Computed values

According to r2SCAN+rVV10, the reaction [C6H6N]* + Ta(NtBu)(NMe2)3 → NMe2* + [C6H6N]Ta(NtBu)(NMe2)2 (Ta(NtBu)(NMe2)3 = (tert-butylimido)tris(dimethylamido)tantalum) at a full inhibitor layer of aniline (bound by aniline → C6H6N* + ½ H2; 5.4 per nm²) on bare Cu(111) (1.48 nm² cell) (remark: not checked against measurements; a surface atom is drawn up, over an unknown barrier) has an adsorbed-product state energy with respect to the isolated reactants of 0.94 eV and a reaction energy to the fully separated products, referenced to the separated reactants of 2.22 eV.
At the ωB97M-V//r2SCAN+rVV10 level, the reaction Ru(chd)(CO)2* + H2 → RuH(CO)2(chd·H)* (and then RuC8H10O2 leaves to the gas) on Ru(chd)(CO)2*-decorated amorphous Ta2O5 (4.7 OH per nm²), made by Ru(chd)(CO)3 → Ru(chd)(CO)2* + CO (1.27 nm² of surface per supercell) (remark: not checked against measurements; one patch of a glass that a learned potential made; the precursor's own reaction is doubtful; the slab has a lower form) shows an adsorbed-product state energy with respect to the isolated reactants of -0.64 eV, a reaction energy to the fully separated products, referenced to the separated reactants of 0.60 eV and a desorption energy of the gaseous by-product of 1.24 eV.
At the ωB97M-V//r2SCAN+rVV10 level, the reaction N-H* + Y(MeCp)3 → N-Y(MeCp)2* + MeCpH (Y(MeCp)3 = tris(methylcyclopentadienyl)yttrium) on non-crystalline Si3N4 with 4.3 surface NH2 and 4.3 surface NH per square nanometer (1.16 nm² of surface per supercell) (remark: not checked against measurements; its edge-sharing tetrahedra may be unusually reactive; one patch of a glass that a learned potential made; the reference surface relaxed to a lower form; the slab has a lower form) shows an adsorbed-product state energy with respect to the isolated reactants of -0.91 eV, a reaction energy to the fully separated products, referenced to the separated reactants of -0.02 eV, a ΔE_rxn (separated reactants → separated products, surface annealed) of -0.15 eV and a desorption energy of the gaseous by-product of 0.89 eV.
At the RPBE//r2SCAN+rVV10 level, the reaction C6H13F3NSi* → C3H4F3* + C3H9NSi* at a full inhibitor layer of (dimethylamino)dimethyl(3,3,3-trifluoropropyl)silane (bound by SiMe2(C2H4CF3)(NMe2) → SiC6H13NF3* + CH3*; 1.3 per nm²) on clean (110) surface of tungsten (1.48 nm² of surface per supercell) (remark: r2SCAN+rVV10 missed its lab check on layers' densities and losses; the products may lie far above their lowest places) shows a reaction energy ΔE, products in the adsorbed state of 0.19 eV.
At the rev-vdW-DF2//r2SCAN+rVV10 level, the reaction [C4H9S]* + MoCl5 → Cl* + [C4H9S]MoCl4 at a full inhibitor layer of butanethiol (bound by BuSH + OH* → C4H9S* + H2O; 3.8 per nm²) on native-oxide model for ruthenium consisting of a disordered RuO2 layer on Ru(0001) with 3.8 OH per square nanometre (1.57 nm² of surface per supercell) (remark: not checked against measurements; its electronic state is in doubt; one patch of a glass that a learned potential made) shows an adsorbed-product state energy with respect to the isolated reactants of -1.15 eV and a reaction energy to the fully separated products, referenced to the separated reactants of 0.29 eV.
At the ωB97M-V//r2SCAN+rVV10 level, the reaction C5H13O2Si* + H* → C3H8 + C2H6O2Si* at a full inhibitor layer of trimethoxy(propyl)silane (bound by Si(nPr)(OMe)3 + H* → SiC5H13O2* + CH4O; 2.0 per nm²) on amorphous WO3 slab with a surface OH density of 4.1 per nm², modeling the native oxide on tungsten (1.46 nm² of surface per supercell) (remark: r2SCAN+rVV10 missed its lab check on layers' densities and losses; a structure isn't fully relaxed; one patch of a glass that a learned potential made) shows a reaction energy including product desorption of 1.98 eV and a desorption energy of the gaseous by-product of 0.17 eV.
According to optB88-vdW//r2SCAN+rVV10, the reaction Mo(CO)6 → Mo(CO)5* + CO* at a full inhibitor layer of acetic acid (bound by AcOH → C2H3O2* + ½ H2; 5.6 per nm²), less one molecule per cell, on TiN (100), bare (1.78 nm² of surface per supercell) (remark: not checked against measurements) has an adsorbed-product state energy with respect to the isolated reactants of -0.55 eV.
According to ωB97M-V//r2SCAN+rVV10, the reaction [C6H6N]* + GaMe3 → Me* + [C6H6N]GaMe2 (GaMe3 = trimethylgallium) at a full inhibitor layer of aniline (bound by aniline + OH* → C6H6N* + H2O; 4.2 per nm²) on amorphous HfO2 with 6.7 OH per nm² (1.19 nm² cell) (remark: not checked against measurements; one patch of a glass that a learned potential made) has an adsorbed-product state energy with respect to the isolated reactants of 0.86 eV and a reaction energy to the fully separated products, referenced to the separated reactants of 0.76 eV.